| crystal | space group | functional | σ_abs/V for a small spherical nanoparticle in water at λ = 400–700 nm [μm²/μm³] | σ_abs/V for a small spherical nanoparticle in water at λ = 700–1350 nm [μm²/μm³] |
|---|---|---|---|---|
| In3Mg4 | Immm | r2SCAN | 5.4 | 2.2 |
| PdRhYSi2 | I-4m2 | r2SCAN | 23 | 4.7 |
| TcTeS | F-43m | r2SCAN | 9.0 | 2.6 |
| La2SbO | P4/nmm | r²SCAN+rVV10 | 9.1 | 12 |
| SnPd2Mg3 | P4/mmm | r2SCAN | 18 | 2.6 |
| Ni2MnGa | I4/mmm | r2SCAN | 20 | 7.7 |
| Ir2Ta4N | Fd-3m | r2SCAN | 15 | 4.0 |
| GaCuV4C2 | P-6m2 | r2SCAN | 13 | 4.9 |
| SnZn3Ag4Ba2 | P-4m2 | r2SCAN | 25 | 4.0 |
| IrSmSi3 | I4mm | r2SCAN | 11 | 4.7 |
| Co4Ti4Ge7 | I4/mmm | r2SCAN | 14 | 5.9 |
| Ga2CdLi8 | R-3m | r2SCAN | 42 | 2.7 |
| ordered Y2BiTe0.5Se0.5 | P2/m | r²SCAN+rVV10 | 12 | 14 |
| ordered Sr0.5Ca1.5Pt | Pmc2_1 | r2SCAN | 35 | 5.0 |
| Ca2Pd4Ge3 | Cmce | r2SCAN | 27 | 5.1 |
| Au8Ag2Rh | C2/m | r2SCAN | 22 | 3.5 |
| Pd3PtAu4 | I4/mmm | r2SCAN | 20 | 4.6 |
| SnAuCa | Imm2 | r2SCAN | 14 | 4.8 |
| ZnAu6AgSr2 | C2/m | r2SCAN | 27 | 6.2 |
| Ag3S2Br2 | C2/m | r2SCAN | 5.8 | 14 |
| Ga4Au3Ca2 | Cmce | r2SCAN | 19 | 3.3 |
| MgGaSn | P-1 | r2SCAN | 11 | 2.4 |
| Bi2AuCa | I4/mmm | r²SCAN+rVV10 | 17 | 4.6 |
| Sn2Pd3Na | P6mm | r2SCAN | 23 | 5.2 |